{"compound": "c-Si", "system": "(H(i) + Ag(Si)) complex, spin-1/2 center with charge +1 and roughly C1 symmetry", "method": "r²SCAN on HSE06 geometries", "net spin on all the Ag atoms [electrons]": 0.12, "net spin on all the H atoms [electrons]": 0.02, "net spin on all the Si atoms [electrons]": 0.85}